Task: estimate the HSE06+D3(BJ) result for As3PS6 [#4].
Answer: calculated VBM–CBM gap 2.94 eV

Q: What does SevenNet-l3i5 (machine-learned potential) give for Ta2Nb2Pt intermetallic [#8]?
A: The frequency of the lowest Γ-point optical mode (negative values denote imaginary frequencies) is 85.29 cm-1.

Task: estimate the r²SCAN result for InSbSe2 [R-3m].
Answer: calculated VBM–CBM gap 0.00 eV

Task: estimate the GGA-PBEsol result for Na2RbPS4 [#121].
Answer: bulk modulus K 24 GPa